Computed values

A sulfur-on-bromine substitution (S_Br) in a sheet of BrC2IY2 (1 out of 4) was studied in r²SCAN (remark: doubtful), where its electron work function equals 4.14 eV.
the Pd4Se (001) surface (P-421c) (11.3 Å thick film) was studied in DFT-LDA, where its electron work function equals 5.12 eV.